Calculated properties

r2SCAN+rVV10 run on bare InP(110), etch step CCl4(g) → CCl3 (near the surface, with no covalent bond to it) + Cl (on 1 In) (CCl4 breaking its C-Cl bond), 1.47 nm² cell (remark: not checked against measurements) finished: adsorption energy of the reactant in the initial state, negative when bound = -0.49 eV, ΔE_rxn (separated reactants → product) = -0.07 eV
HSE06-D3(BJ)//r2SCAN+rVV10 run on α-cristobalite SiO2(101) surface with a single-silanol density of 4.9 nm⁻², reaction O-Hf(NEtMe)3* + AcOH → O-Hf(NEtMe)2(OAc)* + HNEtMe (co-reactant's ligand exchange; following O-H* + Hf(NEtMe)4 → O-Hf(NEtMe)3* + HNEtMe; the grafted Hf is bonded to one O and one OH of the surface), 1.63 nm² surface cell (remark: not checked against measurements) finished: ΔE_ads before reaction (negative if bound) = -0.98 eV, reaction energy at the most stable site found, from separated reactants to separated products = -1.19 eV
RPBE//r2SCAN+rVV10 run on amorphous HfO2 with an areal OH density of 6.7 groups/nm², reaction O-H* + Zr(NMe2)4 → O-Zr(NMe2)3* + HNMe2 (first ligand exchange), 1.19 nm² surface cell (remark: not checked against measurements; one patch of a glass that a learned potential made) finished: ΔE_ads before reaction (negative if bound) = -0.10 eV, reaction energy after desorption of the gaseous product, relative to the separated reactants = -0.61 eV, reaction energy at the most stable site found, from separated reactants to separated products = -0.26 eV, energy change from separated reactants to products still adsorbed on the surface = -0.49 eV, product desorption energy = -0.12 eV
rev-vdW-DF2//r2SCAN+rVV10 run on bare (110)-oriented GaSb substrate, etch step *Ga + *SbH2 + HCl(g) → *Ga-Cl + SbH3(g) (HCl turning SbH2 into SbH3; once the site has reacted with 2 HCl), 1.58 nm² surface cell (remark: not checked against measurements) finished: energy of adsorption before reaction (negative = favourable) = -0.39 eV, relative energy of the separated products (separated reactants = 0) = 0.73 eV, reaction energy from separated reactants to separated products at the most favorable site found = -0.22 eV, relative energy of the adsorbed product state (separated reactants = 0) = 0.08 eV
rev-vdW-DF2//r2SCAN+rVV10 run on hydrogen-covered InN(0001), reaction NH3(g) + H* → NH2* + H2(g) (exchange with a surface group; the molecule's H atom bonds to the surface group's H atom, and the rest of the molecule stays on the surface) at a surface In atom, θ(H) = 3/4, in-plane cell area 1.30 nm² (remark: not checked against measurements) finished: ΔE_ads before reaction (negative if bound) = -1.43 eV, reaction energy after desorption of the gaseous product, relative to the separated reactants = -0.46 eV, energy change from separated reactants to products still adsorbed on the surface = -0.50 eV, product desorption energy = 0.04 eV
rev-vdW-DF2//r2SCAN+rVV10 run on bare anatase TiO2(101), reaction Si2Cl6 → SiCl3* + SiCl3* (dissociative adsorption; SiCl3 = trichlorosilyl), 1.16 nm² supercell (remark: not checked against measurements) finished: pre-reaction adsorption energy (negative = energetically favorable) = -0.68 eV, product energy relative to the isolated reactants = -0.70 eV, E_product − E_separated reactants at the lowest-energy site found = -0.82 eV
RPBE//r2SCAN+rVV10 run on clean GaAs(001)-β2(2×4), reaction Si2H6(g) → SiH3* + SiH3* (dissociative adsorption; SiH3 goes to the Ga atom and SiH3 to the As atom) at a threefold atom at the trench's edge and the dimer atom that it bears (bare Ga and bare As), 2.55 nm² cell (remark: not checked against measurements) finished: ΔE_ads before reaction (negative if bound) = 0.26 eV, reaction energy ΔE, separated reactants → product = -0.29 eV
RPBE//r2SCAN+rVV10 run on bare (001) surface of monoclinic ZrO2, etch step SF6(g) → F (on 2 Zr) + SF5 (on 1 O and 1 Zr) (SF6 breaking its S-F bond), 1.07 nm² surface cell (remark: not checked against measurements; the surface is metastable, as it has a lower form) finished: adsorption energy of the reactant in the initial state, negative when bound = 0.38 eV, ΔE_rxn (separated reactants → product) = -1.59 eV
r2SCAN+rVV10 run on fluorinated (10-10)-oriented wurtzite ZnO, fluorine areal density 11.9×10¹⁴ cm⁻², ligand transfer F* + Zn(acac)2 → acac* + ZnF(acac), which hands acac to a top Zn atom (originally bonded to 4 F and 1 O), 1.34 nm² surface cell (remark: not checked against measurements; the surface is metastable, as it has a lower form) finished: adsorption energy of the reactant in the initial state, negative when bound = -1.53 eV, ΔEr from isolated reactants to desorbed products = 0.05 eV, reaction energy with products still adsorbed, relative to the separated reactants = -2.16 eV, E_des of the gaseous product = 2.21 eV, reaction energy from the separated reactants to the separated products, in the surface's lowest form found = -0.25 eV
HSE06-D3(BJ)//r2SCAN+rVV10 run on bare Ge(111), with adatoms and rest atoms (2×2), etch step XeF2(g) → 2 F (each on 1 Ge) + Xe (near the surface, with no covalent bond to it) (XeF2 breaking its Xe-F bond), 1.66 nm² surface cell (remark: not checked against measurements) finished: energy of adsorption before reaction (negative = favourable) = -0.39 eV, ΔE (separated reactants → product) = -5.42 eV
HSE06-D3(BJ)//r2SCAN+rVV10 run on β-Si3N4(0001) with 6.0 NH2 and 6.0 NH per nm², reaction N-H* + InEt3 → N-InEt2* + C2H6 (first ligand exchange), 1.50 nm² cell (remark: not checked against measurements) finished: pre-reaction adsorption energy (negative = energetically favorable) = -1.32 eV, ΔE from infinitely separated reactants to infinitely separated products = -1.05 eV, reaction energy from separated reactants to separated products at the most favorable site found = -1.49 eV, relative energy of the adsorbed product state before desorption (separated reactants = 0) = -1.35 eV, gaseous product desorption energy = 0.30 eV
rev-vdW-DF2//r2SCAN+rVV10 run on otherwise adsorbate-free GaN(11-20), reaction N2H4(g) + Cl* → N2H3* + HCl(g) (exchange with a surface group; the molecule's H atom bonds to the surface group's Cl atom, and the rest of the molecule stays on the surface) at a surface Ga atom, hydrogen attached to an adjacent nitrogen atom, in-plane cell area 1.14 nm² (remark: not checked against measurements) finished: pre-reaction adsorption energy (negative = energetically favorable) = -1.97 eV, ΔE from infinitely separated reactants to infinitely separated products = 0.27 eV
r2SCAN+rVV10 run on clean AlN(10-10), reaction In(CH3)3(g) → In(CH3)2* + CH3* (dissociative adsorption; In(CH3)2 goes to the N atom and CH3 to the Al atom) at two top atoms that face each other across a trough (bare Al and bare N), 1.23 nm² cell (remark: not checked against measurements) finished: ΔE_ads before reaction (negative if bound) = -2.35 eV, reaction energy ΔE, separated reactants → product = -2.55 eV
rev-vdW-DF2//r2SCAN+rVV10 run on bare MgO(100), ligand transfer O* + SiF4 → O-SiF3* + F*, which hands F to a top Mg atom (originally bonded to 5 O), 1.41 nm² cell (remark: not checked against measurements) finished: adsorption energy of the reactant in the initial state, negative when bound = -1.49 eV
r2SCAN+rVV10 run on slab of Si(111) whose top-layer atoms are each capped with one F, etch step (*Si)2SiF2 + Br2(g) → (*Si)SiBrF2 + *SiBr (Br2 breaking the Si-Si back bond; once the site has reacted with 1 F2), 1.15 nm² surface cell (remark: not checked against measurements; an adsorbed atom starts beneath the surface) finished: energy of adsorption before reaction (negative = favourable) = -0.23 eV
rev-vdW-DF2//r2SCAN+rVV10 run on In2O3(111) (bixbyite, Ia-3, fluorinated surface, 10.1 F/nm²), etch step HCl(g) → Cl (on 1 In) + H (on 1 O) (HCl splitting its H-Cl bond, starting over In and O), 1.78 nm² surface cell (remark: not checked against measurements; the surface has many forms, and lower ones may exist) finished: adsorption energy of the reactant in the initial state, negative when bound = -0.34 eV, ΔE_rxn (separated reactants → product) = -0.68 eV
rev-vdW-DF2//r2SCAN+rVV10 run on chlorinated α-Al2O3 (0001) surface with 5.1 terminal Cl and 5.1 bridging OH per nm², reaction O-H* + BCl3 → O-BCl2* + HCl (first ligand exchange), 1.37 nm² supercell (remark: not checked against measurements) finished: pre-reaction adsorption energy (negative = energetically favorable) = -0.21 eV, reaction energy from separated reactants to separated products at the most favorable site found = 0.90 eV
r2SCAN+rVV10 run on Si0.5Ge0.5(100)-p(2×2) buckled-dimer surface, no adsorbates, etch step CHF3(g) → CHF2 (on 1 Ge) + F (on 1 Si) (CHF3 breaking its C-F bond), 1.22 nm² surface cell (remark: not checked against measurements; one random arrangement of the alloy) finished: energy of adsorption before reaction (negative = favourable) = -0.26 eV, ΔE (separated reactants → product) = -2.20 eV